Ta substituting for Si at the Σ11 (113)[11̄0] symmetric tilt grain boundary in fluorite CoSi₂, 1.07 solute atoms/nm² by RPBE (remark: not checked against measurements) => segregation energy from the same sort of site in bulk CoSi₂ (negative if bound) at the most stable site -0.49 eV